Simulation summary

We ran RPBE//rev-vdW-DF2 on CH2 adsorbed on Ir(111) precovered with 1.9 (EtCp) per nm² (1.61 nm² cell) (remark: the same calculation in rev-vdW-DF2 missed its lab check on clean surfaces; an adsorbed state may be short-lived; the clean surface's cell may differ in width) and found that its change in adsorption energy relative to the clean surface (positive = weaker binding) is 0.03 eV. When SiHI2 on Ni-terminated δ-Ni2Si(100) (b < a < c setting) with 15.3 Si nm⁻² preadsorbed (surface cell area 1.05 nm²) is calculated with rev-vdW-DF2 (remark: this method missed its lab check on clean surfaces; an adsorbed state may be short-lived), the change in adsorption energy relative to the clean surface (positive = weaker binding) is 1.49 eV. When adsorbed N atom on the (110) surface of Mo precovered with 1.7 C6H5C2H5 per nm² (1.75 nm² cell, PhEt: ethylbenzene) is calculated with rev-vdW-DF2 (remark: this method missed its lab check on clean surfaces; the search may have missed a lower arrangement of the layer; the clean surface's cell may differ in width), the change in adsorption energy relative to the clean surface (positive = weaker binding) is -0.09 eV. When SiCl on Si-terminated Mo3Si(110) with 11.8 O atoms per nm² preadsorbed (surface cell area 1.35 nm²) is calculated with optB88-vdW//rev-vdW-DF2 (remark: the same calculation in rev-vdW-DF2 missed its lab check on clean surfaces; the surface itself rearranges; the layer rearranges into a higher form than its reference, and a lower one may exist; an adsorbed state may be short-lived; the layer has a lower arrangement that the search missed; the clean surface was searched harder than the layer), the change in adsorption energy relative to the clean surface (positive = weaker binding) is 0.87 eV.